Formula	Symmetry	Theory	Result
MnTaTe2	Cmce	r²SCAN+rVV10	magnitude of the Mn spin magnetic moment with spin-orbit coupling 3.28 μ_B; magnitude of the Ta spin magnetic moment with spin-orbit coupling 0.44 μ_B
Sc2Pt9Bi	P4/mmm	r2SCAN meta-GGA	EFG tensor eigenvalue V_zz for Sc -0.09 ×10²¹ V/m²; electric field gradient asymmetry η at the scandium nucleus 0.00; magnitude of C_Q(Sc) 0.485 MHz; frequency of the uppermost Sc NQR line 0.104 MHz; EFG tensor eigenvalue V_zz for Bi 13.8 ×10²¹ V/m²; electric field gradient asymmetry η at the bismuth nucleus 0.00
Y2Fe14Ga3C2	C2/m	r2SCAN meta-GGA	minimum Fe–C interatomic distance 1.89 Å; nearest-neighbour Fe–Fe distance 2.33 Å; minimum Fe–Ga interatomic distance 2.47 Å; minimum Y–C interatomic distance 2.52 Å
VCrAl	P3m1	r2SCAN meta-GGA	interband part of Im ε(ω) at a photon energy of 0.5 eV 57; interband part of Im ε(ω) at a photon energy of 0.75 eV 51; interband part of Im ε(ω) at a photon energy of 1 eV 37; interband part of Im ε(ω) at a photon energy of 1.25 eV 17; interband part of Im ε(ω) at a photon energy of 1.5 eV 17; interband part of Im ε(ω) at a photon energy of 2 eV 21